The reaction [C4H12NSi]* + Ru(dmbd)(CO)3 → [C4H12NSi]Ru(dmbd)(CO)2* + CO (Ru(dmbd)(CO)3 = tricarbonyl(2,3-dimethylbutadiene)ruthenium) at a full inhibitor layer of bis(dimethylamino)dimethylsilane (bound by SiMe2(NMe2)2 + H* → SiC4H12N* + C2H7N; 0.7 per nm²) on methylated amorphous SiO2 with 2.8 × 10¹⁴ Si-CH3/cm² and 1.4 × 10¹⁴ OH/cm² (SiOCH model) (1.45 nm² supercell) was studied in optB88-vdW//r2SCAN+rVV10 (remark: not checked against measurements; an unconfirmed saddle; one patch of a glass that a learned potential made; the slab may have a lower form), where its saddle-point energy relative to the isolated reactants equals 0.93 eV and its activation energy E_a referenced to the adsorbed state equals 1.76 eV.